{"compound": "dissociative (e,2e) reaction of gas-phase SbH leading to H⁺ and atomic Sb", "method": "PBE0-D3(BJ)//ωB97X-D3(BJ)", "remark": "not checked against measurements", "0 K thermochemical limit for the reaction [eV]": 16.10}